Calculated properties

Mg16TaAl12 (space group I-43m)
functional: DFT (r2SCAN)
lightness in the CIE L*a*b* color space: 92
a* coordinate in CIELAB color space: -1
yellowness (b*): 1
CIE 1976 a,b chroma: 1

MnNiRhIn (space group F-43m)
functional: DFT (r2SCAN)
lightness in the CIE L*a*b* color space: 75
a* coordinate in CIELAB color space: 1
yellowness (b*): 5
CIE 1976 a,b chroma: 5

CuHf4Rh (space group P4/mmm, tetragonal)
functional: DFT (r2SCAN)
lightness in the CIE L*a*b* color space: 78
a* coordinate in CIELAB color space: 1
yellowness (b*): 1
CIE 1976 a,b chroma: 1

Ir2Sc2Zn (space group C2/c, monoclinic)
functional: DFT (r2SCAN)
lightness in the CIE L*a*b* color space: 76
a* coordinate in CIELAB color space: 1
yellowness (b*): 0.00
CIE 1976 a,b chroma: 1